DFT results

Q: What does PET-OMat-S+D3(BJ) (machine-learned potential) give for MgZn3Hg2S2Se4 (Cm)?
A: The lowest optical phonon at the zone centre (negative if imaginary) is 18.28 cm⁻¹.

Task: estimate the PBEsol result for AgAuSrO₂ (C2/c).
Answer: lowest optical phonon at the zone centre (negative if imaginary) 43.57 cm⁻¹, mean electronic relative permittivity 6.591 and long-wavelength refractive index (mean over directions) 2.567

Task: estimate the PET-OMat-S (machine-learned potential) result for Ni₂CdZn₂Se₅ (I4̄m2).
Answer: lowest optical phonon at the zone centre (negative if imaginary) 36.66 cm⁻¹

Q: What does MACE-MPA-0 (machine-learned potential) give for VGaO3 (R3c)?
A: The lowest optical phonon at the zone centre (negative if imaginary) is 138.3 cm⁻¹.

Task: estimate the N12 result for MgAc₂O₄ (I4/mmm).
Answer: lowest optical phonon at the zone centre (negative if imaginary) 61.95 cm⁻¹, mean electronic relative permittivity 4.400, long-wavelength refractive index (mean over directions) 2.098 and birefringence (extraordinary less ordinary index) 0.046

Q: What does PBEsol give for HfAuB₄ (P6/mmm)?
A: The lowest optical phonon at the zone centre (negative if imaginary) is -94.21 cm⁻¹.

Q: What does rVV10 give for C₁₀H₂₀MgO₁₂ (P1̄)?
A: The lowest optical phonon at the zone centre (negative if imaginary) is 52.59 cm⁻¹.

Task: estimate the PBEsol result for SrPbO3 (Pm-3m).
Answer: lowest optical phonon at the zone centre (negative if imaginary) -109.4 cm⁻¹

Q: What does PBEsol give for Co2WAl3 (P-4m2)?
A: The lowest optical phonon at the zone centre (negative if imaginary) is 152.5 cm⁻¹.

Q: What does PBEsol give for Ba₂PH (P4/nmm)?
A: The lowest optical phonon at the zone centre (negative if imaginary) is 23.14 cm⁻¹.

Q: What does PET-OMAD-S (machine-learned potential) give for SrAlBi₂ (P4/mmm)?
A: The lowest optical phonon at the zone centre (negative if imaginary) is -25.38 cm⁻¹.

Q: What does MACE-MPA-0 (machine-learned potential) give for NiPt₂AgAl₄ (Pmmm) (remark: doubtful: it relaxed to a cell whose proportions differ from the given one's by over 8%)?
A: The lowest optical phonon at the zone centre (negative if imaginary) is 23.89 cm⁻¹.